## YScCu<sub>2</sub>O<sub>4</sub> (#164), -3.6% biaxial strain in the (0001) plane, other dimensions held
r2SCAN results
energy relative to the unstrained cell: 34.29 meV/atom
mean in-plane stress, positive in tension: -11.20 GPa

## SnSi<sub>6</sub>CGe<sub>6</sub> (#8)
PET-OMAD-S (machine-learned potential) results
lowest optical phonon at the zone centre (negative if imaginary): 47.95 cm⁻¹

## Li<sub>2</sub>SiSe<sub>3</sub> (#9)
HSE06 results
calculated band gap: 3.60 eV

## W<sub>5</sub>Ge<sub>3</sub> (#140), -2% biaxial strain in the (001) plane
PBEsol results
volume: 14.7 Å³ per atom

## CaRhAs (P213)
PBEsol results
density of states within about 0.4 eV of the Fermi level: 0.348 states/eV per atom

## LaBiO3 (C2/m)
PBEsol results
lowest optical phonon at the zone centre (negative if imaginary): -96.54 cm⁻¹

## Y<sub>4</sub>Te<sub>3</sub>S<sub>4</sub> (#12)
r2SCAN results
remark: doubtful
hole mass (harmonic mean over directions): 0.607 m_e

## Na2SeS (P63mc), -0.8% biaxial strain in the (10-10) plane
HSE06 results
calculated band gap: 1.88 eV

## rutile-type PdF<sub>2</sub>
WC results
density of states within about 0.2 eV of the Fermi level: 0.783 states/eV per atom

## Cd<sub>3</sub>MgS<sub>3</sub>Se (#123)
r2SCAN results
calculated band gap: 0.33 eV

## rock-salt ScP (Fm-3m)
GAM results
bulk modulus: 92 GPa

## In<sub>2</sub>Ti<sub>2</sub>O<sub>7</sub> (#12), -2% biaxial strain in the (001) plane
SevenNet-l3i5 (machine-learned potential) results
energy relative to the unstrained cell: 6.367 meV/atom
mean in-plane stress, positive in tension: -3.636 GPa

## C<sub>12</sub>H<sub>12</sub>N<sub>2</sub>O<sub>2</sub> (#2), at 3 GPa
HSE06+D3 results
density: 1.613 g/cm³
mean distance to the nearest neighbour: 1.145 Å
mean distance from the O site to its first shell of neighbours: 1.250 Å

## Cs<sub>2</sub>NaFeF<sub>6</sub> (#225)
r²SCAN+SOC results
largest spin moment on one atom: 4.261 μB
largest orbital moment on one atom, in size: 0.011 μB

## VCr7 (I4/mmm), at 6 GPa
r2SCAN results
lattice constant a: 3.993 Å
lattice constant c: 11.32 Å
density: 7.638 g/cm³
mean distance to the nearest neighbour: 2.441 Å

## RbZnSeH (#166)
LDA results
volume: 21.2 Å³ per atom

## Ca<sub>2</sub>CdSbBi (#36)
SOGGA results
remark: doubtful: it includes the strain energy of another functional's geometry
energy of formation: -0.71 eV per atom

## Sb<sub>2</sub>RuFeO<sub>6</sub> (#123)
MS2 results
remark: doubtful: the run may have ended in a false, metastable or unconverged electronic or spin state
net moment: 0.22 μB per atom

## InGaB<sub>2</sub>As<sub>4</sub> (#1), +1.5% biaxial strain in the (001) plane, other dimensions held
r2SCAN results
energy relative to the unstrained cell: 5.519 meV/atom
mean in-plane stress, positive in tension: 3.023 GPa

## K<sub>2</sub>UO<sub>4</sub> (#139), +1% biaxial strain in the (100) plane
r²SCAN+rVV10+SOC results
energy relative to the unstrained cell: 1.778 meV/atom
mean in-plane stress, positive in tension: 1.580 GPa

## Pb<sub>2</sub>ZnWO<sub>6</sub> (#225)
BLYP results
calculated smallest direct gap: 2.731 eV

## CoAuCuBi3 (P-3m1)
r2SCAN results
volume: 21.8 Å³ per atom

## MgPb<sub>2</sub>Sn<sub>2</sub>S<sub>5</sub> (#160)
PET-OMAD-S (machine-learned potential) results
elastic constant C44: 47.09 GPa
Poisson's ratio (Hill average): 0.286
longitudinal speed of sound in a polycrystal: 4.052 km/s
transverse speed of sound in a polycrystal: 2.219 km/s
elastic Debye temperature: 258.4 K

## BaHfSb<sub>2</sub>O<sub>8</sub> (#12)
r2SCAN results
volume: 17.0 Å³ per atom

## Mg<sub>4</sub>GeTeSe<sub>4</sub> (#87)
HSE06 results
remark: doubtful: it includes the strain energy of another functional's geometry
energy of formation: -1.05 eV per atom

## La<sub>6</sub>Bi<sub>3</sub>PSe<sub>2</sub> (#12)
MS-PBEl results
remark: doubtful: it includes the strain energy of another functional's geometry
energy of formation: -1.51 eV per atom

## SbCr<sub>2</sub>AlO<sub>6</sub> (#146)
r2SCAN results
bulk modulus: 200 GPa

## A15 Nb<sub>3</sub>Si (#223), -2.4% biaxial strain in the (111) plane
PBEsol+DMFT results
largest lasting moment of a d shell in the paramagnet: 0.127 μB
largest instantaneous moment of a d shell: 1.724 μB
mass enhancement of the quasiparticles: 1.106

## K<sub>2</sub>LiAg<sub>3</sub>V<sub>2</sub>O<sub>8</sub> (#81), +2% biaxial strain in the (001) plane, other dimensions held
GW (G0W0@r²SCAN) results
calculated smallest direct gap: 3.372 eV

## Al<sub>4</sub>P<sub>3</sub>Bi (#121), on the lattice of Ga4P3Bi
PET-OMAD-S (machine-learned potential) results
elastic constant C44: 46.40 GPa
Poisson's ratio (Hill average): 0.295
longitudinal speed of sound in a polycrystal: 5.641 km/s
transverse speed of sound in a polycrystal: 3.043 km/s
elastic Debye temperature: 358.8 K

## hexagonal Sb2Te (P-3m1), -1.5% uniaxial strain along [11-20]
HSE06+D3(BJ) results
density of states within about 0.2 eV of the Fermi level: 0.080 states/eV per atom
energy relative to the unstrained cell: 1.182 meV/atom
uniaxial stress, positive in tension: -0.809 GPa

## MnPtTe (R3m)
SOGGA results
net moment: 0.00 μB per atom